Calculated properties

tetragonal SnPt<sub>2</sub>Au in P4/mmm | HSE06 | calculated E<sub>g</sub> 0.00 eV
tetragonal ZrIn<sub>2</sub>ZnN<sub>4</sub> in I-4 | PBEsol | calculated E<sub>g</sub> 1.30 eV
tetragonal WTaHf<sub>2</sub>Si<sub>2</sub> in P-4m2 | r2SCAN-L | calculated E<sub>g</sub> 0.00 eV
Cd2Zn2SeTe3 in R3m | B3PW91 | calculated E<sub>g</sub> 1.66 eV
monoclinic C<sub>2</sub>HgN<sub>2</sub>Se<sub>2</sub> in P2<sub>1</sub>/c | GW (G0W0@HSE06) | calculated E<sub>g</sub> 4.60 eV
trigonal Sn<sub>2</sub>Ge<sub>7</sub>Si<sub>3</sub> in P3m1 | SG4 | calculated E<sub>g</sub> 0.00 eV
tetragonal NiCuSb in P4/nmm | PBEsol | calculated E<sub>g</sub> 0.00 eV
tetragonal Ga<sub>2</sub>Se<sub>2</sub>Te in I4<sub>1</sub>md, -4.5% biaxial strain in the (110) plane | PBEsol+SOC | calculated E<sub>g</sub> 1.22 eV